DFT results

HSE06+D3 predicts that Pt₅S₈Se₂ (space group P-3m1) (under 1 GPa) has a volumetric change of -4.529 %.
r2SCAN+rVV10 predicts that C₁₅Bi₂O₁₅W₃ (space group P-1) (under 0.5 GPa) has a volumetric change of -3.735 %.
DFT (PBEsol) predicts that Fe₃Co₃Pd₂ (space group P4mm) (under 6 GPa) has a volumetric change of -2.632 %.
DFT (PBEsol) predicts that ThCr2Si2-type BaPd2As2 (space group I4/mmm) (at 1.5 GPa) has a volumetric change of -1.840 %.
HSE06+D3 predicts that Ga₅Al₃TeSe₇ (space group P3m1) (under 6 GPa) has a volumetric change of -14.06 %.
r2SCAN meta-GGA gives NaTiS₂ (space group P-3m1) (under 10 GPa) a volumetric change of -10.93 %.
r2SCAN meta-GGA predicts that In2SbAs (space group P-6m2) (at 3 GPa) has a volumetric change of -4.379 %.
r2SCAN meta-GGA predicts that WGeO₄ (space group P4/mmm) (under 12 GPa) has a volumetric change of -4.441 %.